Calculated properties

* Mn4CoGe (space group P42/mmc), (110) surface: r2SCAN meta-GGA surface formation energy 1.4 J/m^2